Calculated properties

compound & system & functional & remark & result \\
\hline
clean Cu(111) & reaction C8H17S* + H2O → OctSH + OH* at a full inhibitor layer of 1-octanethiol (bound by OctSH → C8H17S* + ½ H2; 6.1 per nm²), 1.48 nm² cell, gas at 10 Pa & transition-state theory on r2SCAN+rVV10 & this method missed its lab check on layers' densities and losses & activation energy from the local Arrhenius slope for gaseous product desorption at 250 °C 1.48 eV; log10 of the attempt frequency for desorption of the volatile product in s⁻¹ at 250 °C 21.2; log10 of the desorption rate constant of the gaseous product in s⁻¹ at 250 °C 7.0 \\
amorphous HfO2 with 6.7 OH per nm² & reaction O-H* + HfCp(NMe2)3 → O-Hf(C5H5)(NMe2)2* + HNMe2 (HfCp(NMe2)3 = (cyclopentadienyl)tris(dimethylamido)hafnium) at a full inhibitor layer of 1-octanethiol (bound by OctSH + OH* → C8H17S* + H2O; 4.2 per nm²), less one molecule per cell,, 1.19 nm² cell, gas at 10 Pa & transition-state theory on r2SCAN+rVV10 & not checked against measurements; a spectator ligand has slipped on or left its metal; a surface atom is drawn up, over an unknown barrier; from a constrained structure, not a true saddle; one patch of a glass that a learned potential made; the separated products may be too high; the top may be a constrained point on the way into the layer; with estimated vibrations & log₁₀ of the net reaction rate per surface site (s⁻¹) at 150 °C, side reactions ignored -24.0; log₁₀ of the net reaction rate per surface site (s⁻¹) at 250 °C, side reactions ignored -20.8; log₁₀ of the net reaction rate per surface site (s⁻¹) at 350 °C, side reactions ignored -18.6 \\
(2×2)-O/Ru(0001) with 1/4 ML of O at hcp sites & MoCl5 adsorbed, 1.01 nm² cell, gas at 10 Pa & transition-state theory on r2SCAN+rVV10 & not checked against measurements & log₁₀ of the equilibrium fractional surface coverage of the undissociated molecule at 250 °C, reactions excluded 0.0 \\
bare TaN(100), cubic phase, distorted & full inhibitor layer of acetic acid (bound by AcOH → C2H3O2* + ½ H2), 1.54 nm² cell, 5.2 molecules per nm² & r2SCAN+rVV10 & its electronic state is in doubt; r2SCAN+rVV10's magnetism here may be an artefact & mean O-Ta bond length to the surface 2.13 Å; mean fragment charge (Bader) for the largest adsorbed piece of a molecule -0.71 e; μ_cell(inhibited) − μ_cell(uninhibited), positive for the positive end outward 0.64 e Å \\